Computed values

Within r2SCAN, Sr$_5$Se$_4$Te [#71] (uniaxial [001] strain of +3.6%) (remark: without LO-TO splitting) is found to have a maximum zone-center phonon frequency (no LO-TO splitting) of 172 cm^-1.
In2Ga2NSb3 [P3m1] (on the lattice of In2Al2NSb3) was studied in PBEsol (remark: without LO-TO splitting), where its maximum zone-center phonon frequency (no LO-TO splitting) equals 495 cm^-1.
Within MACE-MPA-0 (machine-learned potential), BaLaCuS$_4$ [#107] (remark: without LO-TO splitting) is found to have a maximum zone-center phonon frequency (no LO-TO splitting) of 302 cm^-1.
Ga$_5$SbAs$_4$ [#82] was studied in HISS (remark: without LO-TO splitting), where its maximum zone-center phonon frequency (no LO-TO splitting) equals 274 cm^-1.
Within HSE06, La$_2$Co$_2$GeSi [#99] (remark: doubtful: it relaxed to a cell whose proportions differ from the given one's by over 8%; without LO-TO splitting) is found to have a maximum zone-center phonon frequency (no LO-TO splitting) of 267 cm^-1.
NiAsS [#31] was studied in PBEsol (remark: without LO-TO splitting), where its maximum zone-center phonon frequency (no LO-TO splitting) equals 352 cm^-1.
NbCrN [P4/nmm] was studied in r2SCAN (remark: without LO-TO splitting), where its maximum zone-center phonon frequency (no LO-TO splitting) equals 573 cm^-1.
Within PBEsol, SrNiP [#187] (at the lattice parameters of SrPtP) (remark: without LO-TO splitting) is found to have a maximum zone-center phonon frequency (no LO-TO splitting) of 237 cm^-1.
Within MACE-MPA-0 (machine-learned potential), BaCaNi$_2$Ru$_2$Ge$_4$ [#21] (remark: without LO-TO splitting) is found to have a maximum zone-center phonon frequency (no LO-TO splitting) of 235 cm^-1.
Within PBEsol, Pd$_3$In$_2$Ge [#191] (remark: without LO-TO splitting) is found to have a maximum zone-center phonon frequency (no LO-TO splitting) of 271 cm^-1.
K2NiF4-type Ca2SiO4 [I4/mmm] was studied in MACE-MPA-0 (machine-learned potential) (remark: without LO-TO splitting), where its maximum zone-center phonon frequency (no LO-TO splitting) equals 688 cm^-1.
Within PBEsol, RuIn$_3$ [#136] ((110) plane strained biaxially by -1.2%) (remark: without LO-TO splitting) is found to have a maximum zone-center phonon frequency (no LO-TO splitting) of 262 cm^-1.
Within SevenNet-l3i5 (machine-learned potential), Ba$_2$ScZrO$_6$ [#225] (remark: without LO-TO splitting) is found to have a maximum zone-center phonon frequency (no LO-TO splitting) of 720 cm^-1.
MgHgSe2 [P-4m2] (+2.4% biaxial strain in the (001) plane) was studied in r2SCAN (remark: without LO-TO splitting), where its maximum zone-center phonon frequency (no LO-TO splitting) equals 277 cm^-1.
Within PBEsol, Ti$_3$Ir$_2$NiGa$_3$ [#189] (remark: without LO-TO splitting) is found to have a maximum zone-center phonon frequency (no LO-TO splitting) of 314 cm^-1.
Within PBEsol, CuTlSe$_2$ [#115] (remark: without LO-TO splitting) is found to have a maximum zone-center phonon frequency (no LO-TO splitting) of 191 cm^-1.